Crystal	Case	Method	Remark	Result
unsupported 8-cation-layer Hf0.5Zr0.5O2 (112) slab cleaved from the tetragonal P42/nmc phase	Miller indices referred to a 3.6 × 3.6 × 5.2 Å cell, alternating Hf and Zr planes, 3 O each replaced by 2 F per surface per 37 Å² cell	r2SCAN on r2SCAN+rVV10 geometries	not checked against measurements; the film left that phase as it relaxed, and what it became depends on the search	excess energy normalised to surface area, averaged over both sides, taking the crystal and free HF and H2O at 0 K as zero -1.338 J/m^2; total energy referenced to the monoclinic (P21/c) bulk crystal and isolated HF and H2O at T = 0 K -268.6 meV per cation; abs. face-to-face vacuum-level offset 0.01 eV
a free-standing (011) film of 8 cation layers cut from polar orthorhombic (Pca21) HfO2	polar axis c, with 3 × (O replaced by 2 F) on each face per 37 Å² cell	one-shot HSE06 on r2SCAN+rVV10 orbitals and geometries	not checked against measurements; includes the effect of the field from its faces' net charge	excess energy normalised to surface area, averaged over both sides, taking the crystal and free HF and H2O at 0 K as zero -0.648 J/m^2; total energy referenced to the monoclinic (P21/c) bulk crystal and isolated HF and H2O at T = 0 K -115.8 meV per cation
unsupported 6-cation-layer ZrO2 (001) slab cleaved from the centrosymmetric orthorhombic Pbcn phase	indices in the a, b, c = 5.0, 5.6, 5.2 Å setting, adsorbate-free	one-shot HSE06 on r2SCAN+rVV10 orbitals and geometries	not checked against measurements; the Pbcn crystal isn't quite a minimum; the film left that phase as it relaxed, and what it became depends on the search	slab energy in excess of the bulk crystal divided by the total area of both surfaces 1.520 J/m^2; ΔE_tot w.r.t. the bulk P21/c phase 555.1 meV per cation